Computed values

compound & symmetry & system & method & remark & result & expt. \\
\hline
MoZn4In7Sn4Sb15Br & P1 & (10-1) slab & r2SCAN & - & E_surf 0.49 J m-2 & - \\
Bi2Cd3OF10 & P1 & - & HSE06 & - & calculated band gap E_g 5.42 eV & - \\
Co8Ga7Ge5 & P3m1 & - & r2SCAN & - & formation enthalpy -0.12 eV atom⁻¹ & - \\
CmB6 & Pm-3m & - & r2SCAN & - & shear modulus of elasticity 110 GPa; elastic modulus (E) 275 GPa & - \\
InI & Cmcm & (131) slab & r2SCAN+rVV10 & - & E_surf 0.25 J m-2 & - \\
Pt2GeSi & Pmn2_1 & - & r2SCAN & - & r2SCAN-calculated hydrogen adsorption energy ΔE_H -0.78 eV & - \\
CdBeS2 & I-42d & - & G0W0 from r2SCAN (with r2SCAN's spin-orbit coupling added) & - & calculated smallest direct gap from G0W0 with spin-orbit coupling 3.99 eV; calculated energy of the minimum direct gap above E_g in G₀W₀ with SO coupling 0.00 eV & - \\
Tl4In3AlS8 & P6_3/mmc & - & r2SCAN+rVV10 & - & incompressibility 59 GPa & - \\
cubic BaTiO3 & - & - & r2SCAN & - & calculated band gap E_g 2.16 eV & band gap = 3.41 eV (thermal gap from high-temperature equilibrium conductivity (above 600 C), conductivity minimum vs PO2) \\
Pd3Te2 & Cmcm & - & PBEsol & - & shear modulus of elasticity 29 GPa; elastic modulus (E) 82 GPa & - \\
CaTi2O5 & Pbam & aluminum on the titanium site (AlTi) & the study of a defect (r2SCAN, against HSE06's band edges) & - & dopant defect formation energy with E_F at the centre of the gap 0.67 eV & - \\
Li2ZnF4 & P4122 & (001) surface & r2SCAN & may be polar & E_surf 1.02 J m-2 & - \\